formula  case  theory  remark  equilibrium trap charge state with E<sub>F</sub> at E<sub>v</sub> of a-ZrO<sub>2</sub> [e]  thermodynamically stable charge state for E<sub>F</sub> at the a-ZrO<sub>2</sub> CBM [e]
interstitial O atom in the vicinity of the a-ZrO<sub>2</sub>/a-Al<sub>2</sub>O<sub>3</sub> interface  2.7 Å into the amorphous ZrO2 from interface 1, bonded to 1 Al + 1 O at charge +2, bonded to 3 Al at charge -2  TASK  one site in one model; shallow levels aren't counted; includes a wider rearrangement of the stack; the defect moves or rebonds away from this site; its depth differs with its charge  1  -2